First-principles data

At the r²SCAN+rVV10 shifted to the HSE06 gap level, Cs2RbK3Br6 [C2/m] shows a refractive index in the long-wavelength limit of 1.62, an electronic contribution to the dielectric constant of 2.62, a refractive index at a wavelength of 589 nm of 1.64, a Δn (long-wavelength limit) of 0.003, a birefringence at a wavelength of 589 nm of 0.004 and a constringence of 38.

At the r²SCAN+U level, CeGaO3 [Pnma] shows an electron DOS mass mde of 19 m₀, a CB effective density of states at 300 K of 2.1e+21 cm⁻³, an energy difference from the first conduction band to the next with the same spin of 0.00 eV, a separation between Ec↑ and Ec↓ of 0.07 eV, a mh of 19 m₀ and a m*_DOS,h of 8.1 m₀.

According to r²SCAN+rVV10, ordered PdSe1.5S0.5 [C2/m] has a D(EF) of 0.38 per eV per atom.

At the r²SCAN level, WPd3 [Pmmn] shows a D(EF) of 0.62 per eV per atom.

At the r²SCAN level, CsSnPO4 [Pnma] shows a Vzz at the P nucleus of -2.73 ×10²¹ V/m² and an EFG asymmetry parameter η at the P site of 0.58.

At the r²SCAN level, YCo2Al2 [I4/mmm] shows a V/N of 16.1 A^3/atom.

According to r²SCAN, Y3MgIn2 [Cmmm] has a modulus of the indium nuclear quadrupole coupling e²Qq/h of 51.6 MHz and a highest nuclear quadrupole resonance frequency of indium of 8.55 MHz.

According to r²SCAN+rVV10, BiFeO [P2/c] has a n(Bi 6s) per atom summed over filled states of 1.8, a DOS-weighted average of E − EF over occupied Bi 6s states of -10.93 eV, a n(Bi 6p) per atom summed over filled states of 3.1, a DOS-weighted average of E − EF over occupied Bi 6p states of -2.69 eV, a n(Fe 3d) per atom summed over filled states of 6.2 and a DOS-weighted average of E − EF over occupied Fe 3d states of -3.98 eV.

According to r²SCAN, SrTcO4F [C2/m] has a me* at 18° from [10−1] of 3.1 m₀, an electron effective mass along [101] of 4.0 m₀ and a me*[010] of 4.1 m₀.

At the HSE level, HgI3 [C2] shows a computed direct band gap of 2.49 eV, a computed electronic band gap Eg with SOC included of 2.15 eV and a computed spin-orbit-corrected direct band-gap energy of 2.18 eV.

At the r²SCAN level, Mg3Pd12Sb [P4/mmm] shows a density of states at the Fermi energy including spin-orbit interaction of 0.75 per eV per atom.

At the r²SCAN+SOC level, CsLuGeSe3 [P21/m] shows an energy separation of the spin-split valence bands of 0.00 meV, a coefficient α of the SOC-induced valence-band spin splitting of 0.00 eV Å, a magnitude of the conduction-band spin splitting of 0.00 meV and a coefficient α of the linear-in-k spin splitting in the conduction band of 0.00 eV Å.